DFT results

formula  symmetry  case  functional  remark  energy relative to the Pmm2 order with 17% unlike pairs [meV/atom]
TaMoN$_2$  #25  ordered Pmm2 structure with 50% unlike-atom pairs  DFT-LDA  doubtful: it includes the strain energy of another functional's geometry  -8.802